First-principles data

With DFT-r2SCAN, we obtain for HfMn3V2 [P4/mmm, tetragonal] (remark: doubtful) an a of 3.038 angstrom, a lattice parameter c of 9.736 angstrom, a ρ of 8.228 g/cm3, a mean nearest-neighbor separation of 2.630 angstrom and an average distance between Hf and its 14 nearest neighbours of 3.005 angstrom. Calculations on Br4CoLi [I-4, tetragonal] with DFT-PBEsol yield a density of states within about 0.4 eV of the Fermi energy of 0.501 states/eV per atom, a G_H of 3.75 GPa, a Hill-averaged Young's modulus of 9.68 GPa, a highest phonon frequency at q = 0 for the cell used in the calculation of 314.1 cm-1, a maximum site-projected spin moment of 2.538 Bohr magnetons and a Poisson's ratio (Voigt–Reuss–Hill average) of 0.291. Calculations on Ag3AuCsRbSb2 [Cm, monoclinic] with DFT-r2SCAN yield a ρ of 5.401 g/cm3, a mean nearest-neighbor separation of 2.927 angstrom, an a of 17.98 angstrom, a length of lattice vector b of 5.858 angstrom, a lattice parameter c of 5.911 angstrom and a lattice angle β of the conventional cell of 103.9 °. Calculations on Pb5Se4Te [R-3m, rhombohedral] (at 2 GPa) with HISS yield a calculated bandgap of 0.81 eV. Calculations on PbSc2 [P6_3/mmc, hexagonal] (on the lattice of Sc2Sn) with DFT (LDA) yield a density of states within about 0.2 eV of the Fermi energy of 1.572 states/eV per atom. With DFT-PBEsol, we obtain for CuGa2Rh3 [P-3m1, trigonal] a lowest optical-branch frequency at the BZ center (negative for an imaginary mode) of 131.8 cm-1. Calculations on AuLaSb2 [P4/nmm, tetragonal] with DFT-PBEsol yield a lowest optical-branch frequency at the BZ center (negative for an imaginary mode) of 38.66 cm-1. With DFT-PBEsol, we obtain for RuTa2Zr2 [I4/mmm, tetragonal] a bulk resistivity × MFP, basal plane of 7.486 10⁻¹⁶ Ω m², a ρ × λ parallel to the c axis of 20.64 10⁻¹⁶ Ω m², a Poisson's ratio (Voigt–Reuss–Hill average) of 0.349, a speed of sound (longitudinal, polycrystalline) of 3.984 km/s, a polycrystalline shear wave velocity of 1.917 km/s and an elastic Debye temperature θ_D of 242.7 K. With DFT-r2SCAN, we obtain for CNZr4 [Cmmm, orthorhombic] an atomic volume of 16.6 Å³ per atom. With DFT-PBEsol, we obtain for Cd2SeTe3Zn2 [P-4m2, tetragonal] an E_f of -0.42 eV/atom. Calculations on Co3NiV2 [Cmmm, orthorhombic] (at 10 GPa) with DFT-r2SCAN yield a density of states within about 0.2 eV of the Fermi energy of 1.079 states/eV per atom. With DFT-HSE06, we obtain for BaCuLuSe3 [Cmcm, orthorhombic] a calculated lowest direct bandgap of 2.118 eV.